Calculated properties

Compound & System & Method & ΔH$_{f}$ [eV/atom] \\
\hline
VPt2Se6 & sheet & vdW-DF-cx & -0.3 \\